First-principles data

Crystal & Space group & Functional & Result \\
\hline
SrCr₃(BO₃)₄ & R32 & r²SCAN+U & dNN(B–O) 1.36 Å; dNN(Cr–O) 1.89 Å; dNN(Sr–O) 2.47 Å \\
PdAu₆Ga & I4/mmm & r2SCAN & smallest gold–gold separation d_min 2.82 Å; dNN(Pd–Ga) 2.82 Å \\
MoPO₄ & Cmcm & r²SCAN+U & dNN(P–O) 1.51 Å; dNN(Mo–O) 2.09 Å \\
Ba₃In₂Ge₂ & C2/m & r2SCAN & smallest germanium–germanium separation d_min 2.63 Å; dNN(In–Ge) 2.74 Å; dNN(Ba–Ge) 3.36 Å; dNN(Ba–In) 3.52 Å \\
NbRhTe₄ & Pmn2₁ & r²SCAN+rVV10 & dNN(Rh–Te) 2.64 Å; dNN(Nb–Te) 2.65 Å \\
double perovskite Mn₂FeReO₆ & - & r²SCAN+U & dNN(Re–O) 1.91 Å; dNN(Fe–O) 2.02 Å; dNN(Mn–O) 2.10 Å \\
Ni₄Pd₅Ag & P4/mmm & r2SCAN & dNN(Ni–Pd) 2.58 Å; smallest silver–silver separation d_min 2.73 Å \\
TiPd₂Pt & Amm2 & r2SCAN & dNN(Ti–Pd) 2.74 Å; dNN(Ti–Pt) 2.74 Å; smallest palladium–palladium separation d_min 2.75 Å \\
BaAgIn₂Pb & I4mm & r2SCAN & dNN(Ag–In) 2.83 Å; dNN(Ag–Pb) 2.86 Å; dNN(Ba–Pb) 3.69 Å \\
Sr₃Ir₃Si₂ & Pnma & r2SCAN & dNN(Ir–Si) 2.40 Å; dNN(Sr–Ir) 2.86 Å \\
YMg₃Ir & P2₁/m & r2SCAN & dNN(Mg–Ir) 2.71 Å; dNN(Y–Ir) 2.76 Å \\
Ba3SrNi2 & C2/m & r²SCAN+rVV10 & smallest nickel–nickel separation d_min 2.28 Å; dNN(Ba–Ni) 2.95 Å; dNN(Sr–Ni) 3.01 Å \\
FrVP₂S₇ & C2 & r²SCAN+rVV10 & dNN(P–S) 2.01 Å; dNN(V–S) 2.42 Å; dNN(Fr–S) 3.58 Å \\
PbCPH6Cl3 & Pm & r²SCAN+rVV10 & dNN(C–H) 1.09 Å; dNN(P–H) 1.39 Å; dNN(H–Cl) 2.42 Å; dNN(Pb–Cl) 2.76 Å \\
Ag₂SbBS₄ & Pmn2₁ & r2SCAN & dNN(B–S) 1.90 Å; dNN(Sb–S) 2.48 Å; dNN(Ag–S) 2.51 Å \\
C₁₆H₁₉BrO₂S & P1̄ & r²SCAN+rVV10 & dNN(C–H) 1.08 Å; smallest carbon–carbon separation d_min 1.36 Å; dNN(C–O) 1.37 Å; dNN(O–S) 1.50 Å; dNN(C–Br) 1.90 Å \\
LiLaNp2O8 & Cmmm & r2SCAN & dNN(Np–O) 1.92 Å; dNN(Li–O) 2.23 Å; dNN(La–O) 2.40 Å \\
Sc₃Cu₂Cd & P4/mmm & r2SCAN & dNN(Sc–Cu) 2.79 Å; dNN(Sc–Cd) 3.07 Å \\
CsRbSiTe₂S & C2/m & r²SCAN+rVV10 & dNN(Si–S) 2.20 Å; dNN(Si–Te) 2.46 Å; dNN(Rb–Te) 3.66 Å; dNN(Cs–S) 3.69 Å \\
Cd₃AsIBr₂ & Pm & r²SCAN+rVV10 & dNN(Cd–As) 2.54 Å; dNN(Cd–Br) 2.71 Å; dNN(Cd–I) 2.77 Å \\
Sr₄CaCr₂O₆S₂ & P4̄m2 & r2SCAN & dNN(Cr–O) 1.88 Å; dNN(Sr–O) 2.45 Å; dNN(Ca–S) 2.71 Å \\
Ba₂GeSe₅ & P2₁/c & r²SCAN+rVV10 & dNN(Ge–Se) 2.35 Å; smallest selenium–selenium separation d_min 2.38 Å; dNN(Ba–Se) 3.23 Å \\
NaInNpS₄ & Imma & r²SCAN+rVV10 & dNN(In–S) 2.61 Å; dNN(Na–S) 2.66 Å; dNN(Np–S) 2.71 Å \\
Y(CO₃)₂ & I4̄2d & r2SCAN & dNN(C–O) 1.26 Å; dNN(Y–O) 2.31 Å \\
HfNbIr2 & P4/mmm & r2SCAN & dNN(Hf–Ir) 2.81 Å; dNN(Nb–Ir) 2.82 Å \\
RbCeZnTe₃ & Cmcm & r²SCAN+rVV10 & dNN(Zn–Te) 2.64 Å; dNN(Ce–Te) 3.17 Å; dNN(Rb–Te) 3.65 Å \\
Sr5IrSnN2 & P4/mmm & r²SCAN+rVV10 & dNN(Ir–N) 1.93 Å; dNN(Sr–N) 2.53 Å; dNN(Sr–Sn) 3.66 Å \\
BaSc2S3 & P-3m1 & r2SCAN & dNN(Sc–S) 2.62 Å; dNN(Ba–S) 3.10 Å \\
BiAlO₄ & Cmmm & r2SCAN & dNN(Al–O) 1.89 Å; dNN(Bi–O) 2.06 Å \\
CaPd₅In₇ & Imm2 & r2SCAN & dNN(Pd–In) 2.70 Å; smallest indium–indium separation d_min 2.92 Å; dNN(Ca–In) 3.14 Å \\
Tm₃Cu₄Sn₄ & C2/m & r2SCAN & dNN(Cu–Sn) 2.59 Å; dNN(Tm–Cu) 3.01 Å; dNN(Tm–Sn) 3.01 Å \\
Nb₁₂MoO₃₃ & P1 & r2SCAN & dNN(Mo–O) 1.76 Å; dNN(Nb–O) 1.78 Å \\